{"formula": "amorphous form of InGaZnO4", "case": "O atom (bonded to 1 In, 1 Ga and 1 Zn at 1.80 to 2.21 Å), no defects, quench #3", "xc": "LAK on r2SCAN geometries", "remark": "such values missed their lab check; a learned potential made the glass", "quadrupole coupling C_Q of ¹⁷O [MHz]": -5.33}